LAK on r2SCAN geometries run on SiGe (space group F-43m) doped with 7.3×10²⁰ cm⁻³ Al occupying 3.12% of the Si sublattice, ordered alloy supercell, periodic charge-neutral doping, pristine r2SCAN lattice constants, SOC not included (remark: not checked against measurements) finished: VBM position above EF in the charged, jellium-compensated undoped cell with the same hole count = 0.289 eV